Crystal & Symmetry & System & Method & Remark & Result \\
\hline
amorphous In-Ga-Zn oxide (In:Ga:Zn = 4:1:1) & - & In atom (bonded to 6 O; 3.68 Å from the defect) at an O vacancy (charge +2; the missing O was bonded to 4 In; nearest metals In at 2.2 Å, In at 2.4 Å, In at 2.5 Å, In at 2.7 Å and In at 3.6 Å) & r²SCAN & not checked against measurements; a learned potential made the glass; without the cell's charged background, about 0.2 eV higher per unit of positive charge; with the core hole its sign may differ & initial-state contribution to the In 1s binding energy shift from the average over In atoms in the defect-free film 0.11 eV; initial-state ΔBE(In 1s) vs. the same atom without the defect 0.24 eV \\
wurtzite GaN & P63mc & interstitial Ir, charge 0, spin 1/2, about Cs symmetry, nucleus: N with 3 Ga at 1.88 to 2.02 Å and 1 Ir at 1.99 Å, 1.99 Å from the atom with the most spin, mean of 2 alike & PBEsol on HSE06 geometries & - & isotropic part of the nitrogen-14 hyperfine tensor 5.87 MHz; dipolar hyperfine coupling T of ¹⁴N (A∥ = A$_{iso}$ + 2T) 9.43 MHz; e²Qq/h (¹⁴N) -0.99 MHz; site spin magnetisation (Voronoi-cell integration) 0.193 electrons \\
B_Si close to the SiO$_2$–Si$_3$N$_4$ interface & - & 0.8 Å into the amorphous SiO2 from interface 2, at a site bonded to 1 N + 3 O, Fermi level at the VBM of amorphous Si3N4, against α-rhombohedral B and Si & HISS & one site in one model; not checked against measurements & E^f (q = +1) 3.71 eV; E^f (q = 0) 3.45 eV; E^f (q = -1) 4.23 eV \\
Cl elimination, SiCl$_3$N(C(CH$_3$)(NCH$_3$))(CH$_3$)* → SiCl$_2$N(C(CH$_3$)(NCH$_3$))(CH$_3$)* + Cl*, on Ni/Si-terminated NiSi(010) (b < a < c axis convention) & - & - & optB88-vdW//rev-vdW-DF2 & the same calculation in rev-vdW-DF2 missed its lab check; the saddle is mainly another motion than the bond's breaking & energy of the activated complex relative to the reactant in the gas phase -1.18 eV \\
zinc blende Si$_{0.5}$Ge$_{0.5}$ & #216 & Se$_\text{Si}$, an ordered alloy, charge +1, spin 1/2, about Td symmetry, nucleus: Ge with 4 Si at 2.40 Å, 3.93 Å from the atom with the most spin, mean of 12 alike & HSE & the isotropic part lacks core polarization & isotropic component of the germanium-73 hyperfine tensor -2.08 MHz; ⁷³Ge axial hyperfine parameter b (defined by A∥ = a + 2b) -0.11 MHz \\
outward S diffusion at Ti$_5$Si$_3$(0001) (Si/Ti termination) & - & 2.1 S atoms/nm², from its most stable site 2.15 to 4.3 Å deep to that up to 2.15 Å deep & BEEF-vdW + harmonic transition-state theory on rescaled rev-vdW-DF2 geometries and vibrations & not checked against measurements & log₁₀(k/s⁻¹) at 200 °C -26.3; log₁₀(k/s⁻¹) at 300 °C -19.5; log₁₀(k/s⁻¹) at 400 °C -14.7 \\
the reaction ZrBr4* + SiCl3* → ZrBr3* + SiBrCl3* on Si-terminated ZrSi2(021) (axes c < a < b) & - & - & harmonic transition-state theory on rev-vdW-DF2 & this method missed its lab check on barriers; close to its periodic image, so may depend on the cell's size; only an estimate, as no saddle converged; further bonds break past the saddle & log10 of the forward rate constant in site⁻¹ s⁻¹ at 200 °C and unit coverages -1.6; log10 of the forward rate constant in site⁻¹ s⁻¹ at 300 °C and unit coverages 0.9; log10 of the forward rate constant in site⁻¹ s⁻¹ at 400 °C and unit coverages 2.6; base-10 logarithm of the per-site reverse rate constant in s⁻¹ at 300 °C and unit coverages 9.1 \\
substrate-free alpha-Al$_2$O$_3$ film (R-3c corundum) with (0001) orientation and 7 layers of cations & - & indexed on a 4.8 × 4.8 × 13.0 Å cell, 2×2 cell, bare, doped with 1 In for Al per 78 Å² cell, dopants in the middle layers & r²SCAN+rVV10 & not checked against measurements & mean Δ bond vector, doped vs undoped, cation layer 1 from the surface, symmetrized over both faces 0.01 angstrom; mean Δ bond vector, doped vs undoped, cation layer 2 from the surface, symmetrized over both faces 0.01 angstrom; mean Δ bond vector, doped vs undoped, cation layer 3 from the surface, symmetrized over both faces 0.04 angstrom; mean Δ bond vector, doped vs undoped, cation layer 4 from the surface, symmetrized over both faces 0.07 angstrom \\